Computed values

adsorbed N2 on Ru(0001) bearing 1.3 preadsorbed 2,3-dimethylbutadiene (dmbd) molecules per nm², 1.59 nm² cell, dmbd: 2,3-dimethylbutadiene by r²SCAN+rVV10//rev-vdW-DF2 (remark: the same calculation in rev-vdW-DF2 missed its lab check on clean surfaces; the clean surface's cell may differ in width) → adsorption energy difference from the bare surface (positive if weaker) -0.05 eV
CH3 adsorbed on Rh(111) precovered with 1.9 (EtCp) per nm², 1.57 nm² cell by rev-vdW-DF2 (remark: this method missed its lab check on clean surfaces; the clean surface's cell may differ in width) → adsorption energy difference from the bare surface (positive if weaker) 0.15 eV
SiH3SiHSiH3 on iPr-dad-precovered Ni/Si-terminated NiSi(111) (0.6 iPr-dad/nm²), 1.54 nm² cell, iPr-dad: 1,4-diisopropyl-1,4-diazabutadiene by optB88-vdW//rev-vdW-DF2 (remark: the same calculation in rev-vdW-DF2 missed its lab check on clean surfaces; the clean surface's cell may differ in width) → adsorption energy difference from the bare surface (positive if weaker) -0.08 eV
O2 adsorbed on the (111) face of iridium already covered with 1.9 cyclopentadienyl ligands per square nanometer, periodic surface cell of 1.61 square nanometres by r²SCAN+rVV10//rev-vdW-DF2 (remark: the same calculation in rev-vdW-DF2 missed its lab check on clean surfaces; an adsorbed state may be short-lived; the layer has a lower arrangement that the search missed; the clean surface's cell may differ in width) → adsorption energy difference from the bare surface (positive if weaker) -0.10 eV
SiH4 adsorbed on Si-terminated NiSi2(111) precovered with 15.6 Ni per nm², 1.15 nm² cell by optB88-vdW//rev-vdW-DF2 (remark: the same calculation in rev-vdW-DF2 missed its lab check on clean surfaces; it binds differently on the clean surface) → adsorption energy difference from the bare surface (positive if weaker) -1.02 eV
atomic H adsorbed on Al/Ni-terminated NiAl(110) precovered with 11.0 H per nm², periodic surface cell of 1.64 square nanometres by optB88-vdW//rev-vdW-DF2 (remark: the same calculation in rev-vdW-DF2 missed its lab check on clean surfaces; the clean surface's cell may differ in width) → adsorption energy difference from the bare surface (positive if weaker) 0.25 eV
SiH4 adsorbed on Si-terminated tetragonal MoSi2(112) precovered with 3.6 (Cp) per nm², periodic surface cell of 1.65 square nanometres by r²SCAN+rVV10//rev-vdW-DF2 (remark: the same calculation in rev-vdW-DF2 missed its lab check on clean surfaces; the search may have missed a lower arrangement of the layer; the clean surface's cell may differ in width) → adsorption energy difference from the bare surface (positive if weaker) 0.00 eV
MoO2(acac)2 adsorbed on Mo(321) precovered with 5.4 CH3 per nm², 1.67 nm² cell, acac: acetylacetonate by r²SCAN+rVV10//rev-vdW-DF2 (remark: the same calculation in rev-vdW-DF2 missed its lab check on clean surfaces; the layer rearranges into a higher form than its reference, and a lower one may exist; an adsorbed state may be short-lived; the search may have missed a lower arrangement of the layer; it binds differently on the clean surface) → adsorption energy difference from the bare surface (positive if weaker) 2.52 eV
SiH3SiH2 adsorbed on Si-terminated IrSi(011) (axes b < a < c) precovered with 2.5 CH2CHCH2 per nm², 1.57 nm² cell by optB88-vdW//rev-vdW-DF2 (remark: the same calculation in rev-vdW-DF2 missed its lab check on clean surfaces; an adsorbate has partly split) → adsorption energy difference from the bare surface (positive if weaker) 0.32 eV
TaCl5 adsorbed on Si-terminated TaSi2(10-12) precovered with 6.5 CH3 per nm², 1.53 nm² cell by RPBE//rev-vdW-DF2 (remark: the same calculation in rev-vdW-DF2 missed its lab check on clean surfaces; the surface itself rearranges; the clean surface was searched harder than the layer; it binds differently on the clean surface) → adsorption energy difference from the bare surface (positive if weaker) 0.37 eV
SiH3SiHSiH3 adsorbed on Si-terminated Mo3Si(110) precovered with 8.9 Cl per nm², periodic surface cell of 1.35 square nanometres by rev-vdW-DF2 (remark: this method missed its lab check on clean surfaces; the layer rearranges into a higher form than its reference, and a lower one may exist; an adsorbate has partly split) → adsorption energy difference from the bare surface (positive if weaker) 2.46 eV
Al(C2H5)3 adsorbed on the Al-terminated (001) face of θ-CuAl2 after iodine preadsorption to 6.2 atoms per nm², periodic surface cell of 1.46 square nanometres by r²SCAN+rVV10//rev-vdW-DF2 (remark: the same calculation in rev-vdW-DF2 missed its lab check on clean surfaces; it binds differently on the clean surface) → adsorption energy difference from the bare surface (positive if weaker) 0.64 eV
Co(PF3)4 adsorbed on the mixed cobalt/silicon-terminated (100) face of CoSi already covered with 5.1 phosphorus atoms per square nanometer, periodic surface cell of 1.56 square nanometres by optB88-vdW//rev-vdW-DF2 (remark: the same calculation in rev-vdW-DF2 missed its lab check on clean surfaces; the surface itself rearranges; an adsorbed state may be short-lived; it binds differently on the clean surface) → adsorption energy difference from the bare surface (positive if weaker) 0.67 eV
NbCl5 adsorbed on Si-terminated NbSi2(10-12) precovered with 7.8 Cl per nm², periodic surface cell of 1.53 square nanometres by optB88-vdW//rev-vdW-DF2 (remark: the same calculation in rev-vdW-DF2 missed its lab check on clean surfaces; the surface itself rearranges; it may split as it lands; the layer has a lower arrangement that the search missed; the clean surface was searched harder than the layer; it binds differently on the clean surface) → adsorption energy difference from the bare surface (positive if weaker) 1.82 eV
H2_ad on the Al3Sc(111) facet terminated by both Al and Sc and already bearing CH3 at a surface density of 8.6 nm⁻², periodic surface cell of 1.16 square nanometres by RPBE//rev-vdW-DF2 (remark: the same calculation in rev-vdW-DF2 missed its lab check on clean surfaces; it binds differently on the clean surface) → adsorption energy difference from the bare surface (positive if weaker) 0.11 eV
atomic Si adsorbed on Si-terminated C54-TiSi2(111) precovered with 8.8 Si per nm², periodic surface cell of 1.82 square nanometres by RPBE//rev-vdW-DF2 (remark: the same calculation in rev-vdW-DF2 missed its lab check on clean surfaces; the surface itself rearranges; the search may have missed a lower arrangement of the layer; the clean surface's cell may differ in width) → adsorption energy difference from the bare surface (positive if weaker) -0.20 eV